First-principles data

Within PBE+D3(BJ), Te substituting for Br in CdI2-type MgBr2 (space group P-3m1) (under -0.5% of biaxial strain in the (0001) plane, 1 in 18) is found to have a cell length a of 3.795 angstrom, a lattice parameter c of 6.398 angstrom, an avg. dopant–NN distance (3 neighbors) of 2.885 angstrom and an atomic volume change ΔΩ/Ω_0 of 1.774 %.
Zn substituting for Co in Fe2CoNi (space group P4/mmm) (25% Zn) was studied in PBE, where its cell length a equals 2.936 angstrom, its lattice parameter c equals 5.410 angstrom, its avg. dopant–NN distance (14 neighbors) equals 2.658 angstrom and its atomic volume change ΔΩ/Ω_0 equals 1.275 %.
Nb₂PdS₆ (space group C2/m, monoclinic) was studied in r2SCAN+D3(BJ), where its cell length a equals 11.79 angstrom, its unit cell dimension b equals 3.271 angstrom, its lattice parameter c equals 9.927 angstrom, its ρ equals 4.656 g cm⁻³, its mean nearest-neighbor separation equals 2.397 angstrom and its conventional unit cell angle β equals 115.5 deg.
Within PBE+D3(BJ), WTaSSe₃ (space group P3m1, trigonal) is found to have a cell length a of 3.319 angstrom and a lattice parameter c of 12.54 angstrom.
Within LDA, WC-type niobium nitride is found to have a cell length a of 2.919 angstrom, a lattice parameter c of 2.840 angstrom, a ρ of 8.471 g cm⁻³, a mean nearest-neighbor separation of 2.204 angstrom and a min. internuclear distance of 2.204 angstrom. Experiment gives NbN (P-6m2) a = 2.95 Å (WC type, Nb-rich limit of homogeneity range). Experiment gives NbN (NaCl type, Fm-3m) a density of 8.4 g/cm³.
CuGaSTe (space group I212121) was studied in PBE, where its cell length a equals 5.725 angstrom, its unit cell dimension b equals 5.778 angstrom and its lattice parameter c equals 11.42 angstrom.
A substitutional Rb impurity in bcc potassium (1 out of 32) was studied in PBE, where its cell length a equals 5.252 angstrom, its avg. dopant–NN distance (8 neighbors) equals 4.608 angstrom and its atomic volume change ΔΩ/Ω_0 equals 0.761 %.
Within r2SCAN, LiNaGeTeO₆ (space group R3, rhombohedral) is found to have a cell length a of 5.066 angstrom and a lattice parameter c of 15.39 angstrom.
Within r2SCAN, a substitutional Cd impurity at the Ag site in Ag₂Pt₃ (space group C2/m, monoclinic) (25% Cd doping) is found to have a cell length a of 8.781 angstrom, a unit cell dimension b of 4.040 angstrom, a lattice parameter c of 6.249 angstrom, an avg. dopant–NN distance (12 neighbors) of 2.853 angstrom and an atomic volume change ΔΩ/Ω_0 of 1.134 %.
A substitutional B impurity at the C site in CsCNS (space group Pnma, orthorhombic) (12.5% B doping) was studied in PBEsol, where its cell length a equals 7.931 angstrom, its unit cell dimension b equals 6.242 angstrom, its lattice parameter c equals 8.274 angstrom, its average distance from the impurity site to its closest neighbour equals 1.316 angstrom and its atomic volume change ΔΩ/Ω_0 equals -0.074 %.
Zn substituting for Al in β-LiAl (space group Fd-3m) (12.5% Zn) was studied in r2SCAN, where its cell length a equals 6.285 angstrom, its avg. dopant–NN distance (8 neighbors) equals 2.668 angstrom and its atomic volume change ΔΩ/Ω_0 equals -2.045 %.
Within PBE+D3(BJ), Pt₃Se₄Te₂ (space group P3m1, trigonal) is found to have a cell length a of 3.876 angstrom, a lattice parameter c of 14.60 angstrom, a ρ of 10.11 g cm⁻³, a mean nearest-neighbor separation of 2.582 angstrom and an average interlayer distance d of 14.60 angstrom.
Ru₂VTa (space group P4/mmm, tetragonal) was studied in PBEsol, where its cell length a equals 2.925 angstrom, its lattice parameter c equals 6.691 angstrom, its ρ equals 12.59 g cm⁻³, its mean nearest-neighbor separation equals 2.600 angstrom and its min. internuclear distance equals 2.535 angstrom.
A substitutional N impurity at the C site in V₂CSi (space group R-3m, rhombohedral) (14.3% N doping) was studied in PBEsol, where its cell length a equals 2.872 angstrom, its lattice parameter c equals 18.90 angstrom, its avg. dopant–NN distance (6 neighbors) equals 1.973 angstrom and its atomic volume change ΔΩ/Ω_0 equals -0.081 %.
Within PBE+D3(BJ), a substitutional Pb impurity at the In site (site 4 of 4) in ordered InSe₀.₇₅S₀.₂₅ (space group C2/m, monoclinic) (6.25% Pb doping) is found to have a cell length a of 34.01 angstrom, a unit cell dimension b of 4.014 angstrom, a lattice parameter c of 6.967 angstrom, an avg. dopant–NN distance (4 neighbors) of 2.837 angstrom and an atomic volume change ΔΩ/Ω_0 of 1.321 %.
A substitutional B impurity at the Ge site in Ge₃N₄ (germanium nitride) (space group I-43d, cubic) (1 out of 12) was studied in PBEsol, where its cell length a equals 6.722 angstrom, its avg. dopant–NN distance (4 neighbors) equals 1.597 angstrom and its atomic volume change ΔΩ/Ω_0 equals -3.715 %.
A substitutional Zn impurity at the In site in InI (indium(I) iodide) (space group C2/c, monoclinic) (1 out of 14) was studied in r2SCAN, where its cell length a equals 4.964 angstrom, its unit cell dimension b equals 12.79 angstrom, its lattice parameter c equals 4.600 angstrom, its avg. dopant–NN distance (7 neighbors) equals 3.170 angstrom and its atomic volume change ΔΩ/Ω_0 equals -3.676 %.
GaInScN₃ (space group P3m1, trigonal) was studied in PBEsol, where its cell length a equals 3.167 angstrom, its lattice parameter c equals 7.641 angstrom, its ρ equals 6.791 g cm⁻³, its mean nearest-neighbor separation equals 2.206 angstrom and its min. internuclear distance equals 2.168 angstrom.
Within PBE, Ni2AlSb (space group Pmm2) is found to have a cell length a of 3.394 angstrom, a unit cell dimension b of 3.459 angstrom, a lattice parameter c of 5.115 angstrom, a ρ of 7.359 g cm⁻³, a mean nearest-neighbor separation of 2.467 angstrom and a min. internuclear distance of 2.398 angstrom.
Within PBE, RhRuO₄ (space group P2₁/c, monoclinic) is found to have a cell length a of 5.501 angstrom, a unit cell dimension b of 4.527 angstrom, a lattice parameter c of 5.515 angstrom and a conventional unit cell angle β of 111.1 deg.
A substitutional Sn impurity at the Ga site in a sheet of GaSe (gallium selenide) (1 out of 18) was studied in PBEsol, where its cell length a equals 3.788 angstrom, its thickness t measured between outermost atomic centres equals 4.988 angstrom, its avg. dopant–NN distance (4 neighbors) equals 2.683 angstrom and its per-atom area change ΔA/A_0 equals 1.644 %.
Si substituting for P (next to 2 Al and 2 Ga) in Ga3Al5P8 (space group P3m1) (1 in 16) was studied in PBEsol, where its cell length a equals 7.701 angstrom, its lattice parameter c equals 6.380 angstrom, its avg. dopant–NN distance (4 neighbors) equals 2.410 angstrom and its atomic volume change ΔΩ/Ω_0 equals 0.622 %.
Within PBEsol, ordered PbS₀.₅Se₀.₅ (space group P4/mmm, tetragonal) is found to have a cell length a of 4.249 angstrom, a lattice parameter c of 6.004 angstrom, a ρ of 8.050 g cm⁻³, a mean nearest-neighbor separation of 3.002 angstrom and a min. internuclear distance of 3.002 angstrom.
A substitutional Se impurity at the C site (site 3 of 3) in Ti₈C₅ (space group R-3m, rhombohedral) (1 out of 10) was studied in r2SCAN, where its cell length a equals 6.187 angstrom, its lattice parameter c equals 15.56 angstrom, its avg. dopant–NN distance (6 neighbors) equals 2.458 angstrom and its atomic volume change ΔΩ/Ω_0 equals 6.727 %.